Q: What does GGA-PBEsol give for a rhombohedral CaHgI2(11-20) slab (space group #166) (11.0 Å film)?
A: The ionization potential (IP) is 5.33 eV.

Q: What does GGA-PBEsol give for the (010) surface of Rb2CaZn2Se4 (space group C2/m) (4.1 Å film)?
A: The ionization potential (IP) is 4.49 eV.

Task: estimate the r2SCAN+SOC result for the (100) surface of HgTlCl (space group P4/nmm) (4.4 Å film).
Answer: ionization potential (IP) 5.94 eV

Task: estimate the HISS result for a trigonal ordered Rb0.5K1.5NaAs(11-20) slab (space group #156) (5.3 Å film).
Answer: ionization potential (IP) 2.46 eV